a 2-atom Mn cluster on Mo(110), lowest flat-lying form by r2SCAN+rVV10 => shortest Mn-Mn bond length in the cluster 2.85 Å, shortest distance to a surface Mo atom 2.59 Å, total Bader charge of the cluster 0.38 e, Hirshfeld net spin population N↑ − N↓ of the cluster 8.6 Bohr magnetons, E_adh, frozen free-cluster reference (positive = bound) 6.34 eV
a 5-atom Mn cluster on Al(111), lowest flat-lying form by r2SCAN+rVV10 => shortest Mn-Mn bond length in the cluster 2.61 Å, shortest distance to a surface Al atom 2.53 Å, Hirshfeld net spin population N↑ − N↓ of the cluster 12.9 Bohr magnetons, E_adh, frozen free-cluster reference (positive = bound) 8.68 eV